Computed values

monoclinic zirconia, defect pair of F replacing O and N replacing O; r2SCAN; binding energy (positive if they attract) (F_O(+1) + N_O(+2) → F_O–N_O(+3)): -0.23 eV; binding energy (positive if they attract) (F_O(+1) + N_O(-1) → F_O–N_O(0)): 0.31 eV
monoclinic strontium aluminum fluoride (P21/c), interstitial F; r²SCAN with HSE06 band edges; zero phonon line (electron capture at charge 0): 6.80 eV; relaxation energy (electron capture at charge 0): 2.59 eV; mean phonon energy (electron capture at charge 0): 45 meV; lower bound on the Huang Rhys factor (electron capture at charge 0): 57.8; classical barrier to nonradiative capture (electron capture at charge 0): 1.71 eV; emission peak if radiative (electron capture at charge 0): 4.21 eV
verbeekite (palladium diselenide), (100) facet, top layer Se, then Pd; r2SCAN; surface energy: 0.6 J/m²
3R-tungsten disulfide (R3m), W antisite on the S site, on the 3a site, fractional coordinates 0, 0, 0.42; r²SCAN+rVV10 with HSE06 band edges (remark: further charges may be stable); zero phonon line (electron capture at charge +1): 1.03 eV; relaxation energy (electron capture at charge +1): 0.13 eV; mean phonon energy (electron capture at charge +1): 19 meV; lower bound on the Huang Rhys factor (electron capture at charge +1): 6.5; classical barrier to nonradiative capture (electron capture at charge +1): 1.62 eV; emission peak if radiative (electron capture at charge +1): 0.90 eV
zinc-blende aluminum phosphide, O replacing P; r²SCAN with HSE06 band edges; unpaired electrons (charge +1): 0.00; unpaired electrons (charge 0): 1; unpaired electrons (charge -1): 0.00
tetragonal FeCo3Ga2 (001) surface (P4/mmm), top layer a half-occupied layer of Co, then Ga, Co and Fe; r2SCAN; work function: 4.1 eV
La3Ir0.625Nb0.375O7 (Cmcm), random alloy; r2SCAN; mean nearest neighbour distances (Ir–O): 1.98 Å; mean nearest neighbour distances (Nb–O): 2.00 Å
orthorhombic Ba3Ga3Si (101) surface (Imm2), top layer Ba, then Si; r2SCAN; work function: 2.4 eV
LiTaF6 (R-3), interstitial Li; r²SCAN with HSE06 band edges (remark: further charges may be stable); zero phonon line (hole capture at charge 0): 7.55 eV; relaxation energy (hole capture at charge 0): 0.69 eV; mean phonon energy (hole capture at charge 0): 74 meV; lower bound on the Huang Rhys factor (hole capture at charge 0): 9.2; classical barrier to nonradiative capture (hole capture at charge 0): 17.08 eV; emission peak if radiative (hole capture at charge 0): 6.86 eV
monoclinic MgMnGe2O6 (010) surface (C2/c), top layer MgO2, then MnGe2O2, from the bulk band edges; HSE06; ionization potential: 6.3 eV
triclinic Ca2Fe3O8 (-111) surface (P-1), top layer O, then O and O, from the bulk band edges; r²SCAN+U; ionization potential: 6.6 eV
orthorhombic CaFeGaO4 (001) surface (Cmcm), top layer a half-occupied layer of CaO2, then FeGaO2, CaO2, FeGaO2, CaO2, FeGaO2, CaO2 and FeGaO2, from the bulk band edges; HSE06; electron affinity: 1.2 eV
K4ThMo4O16 (I41/a); r2SCAN; nearest neighbours (Mo–O): 1.73 Å; nearest neighbours (Th–O): 2.40 Å; nearest neighbours (K–O): 2.66 Å
rhombohedral MgAl2Se4 (R-3m), N replacing Se, growth environment most conducive to this defect, lattice site 6c (0, 0, 0.12); r²SCAN+rVV10 with HSE06 band edges (remark: further charges may be stable); formation energy with Fermi level at valence band top (charge -1): 2.55 eV
monoclinic Mg3Se2S (Cc), interstitial S, at the chemical potential limit most favorable to the defect; r²SCAN+rVV10 with HSE06 band edges (remark: further charges may be stable); formation energy with Fermi level at valence band top (charge 0): 1.84 eV; formation energy with Fermi level at valence band top (charge -1): 5.05 eV; formation energy with Fermi level at valence band top (charge -2): 7.84 eV
MgCdTe2 (Cm), Mg on Cd's site, site 2a at 0.5 0 0.5, in the growth that favours it most; r²SCAN+rVV10 with HSE06 band edges; formation energy with Fermi level at valence band top (charge 0): 0.01 eV
Rb2Pd3Se4 (Fddd), Ba on Rb's site; r²SCAN+rVV10 with HSE06 band edges (remark: further charges may be stable); unpaired electrons (charge +1): 0.00; unpaired electrons (charge 0): 1
NiPdSi2 (Pmc21), (001) surface, ending in half a plane of Si over NiPd and, on the other side, ending in half a plane of Si over Si and NiPd; r2SCAN; mean surface energy: 1.87 J/m²; mean tensile surface stress averaged over directions: 2.2 N/m
beta-vanadium pentoxide (001) surface, top layer a half-occupied layer of O, then O, from the bulk band edges; r²SCAN+rVV10; ionization potential: 9.1 eV
rhombohedral Ni3PtSe8 (R-3m); r²SCAN+rVV10; calculated layer band gap: 0.36 eV; calculated layer least direct gap: 0.92 eV; calculated layer band gap with spin-orbit coupling: 0.18 eV
monoclinic hafnium oxide, defect pair of In replacing Hf and the H interstitial; HSE06; net spin moment (charge +1): 1 μB; net spin moment (charge 0): 0 μB; net spin moment (charge -2): 0 μB
orthorhombic Cs2ReO3Cl3 (100) surface (Pnma), top layer Cs, then O, from the bulk band edges; r²SCAN+rVV10; ionization potential: 6.3 eV
HfZrO4 (Pc), Al on Hf's site next to Al on Hf's site, an ordered alloy; HSE06 (remark: the host may rearrange around Al_Hf–Al_Hf(0)); binding energy (positive if they attract) (Al_Hf(0) + Al_Hf(0) → Al_Hf–Al_Hf(0)): 1.45 eV
orthorhombic Pd2Al (210) surface (Pnma), top layer PdAl, then Pd; r2SCAN; work function: 4.7 eV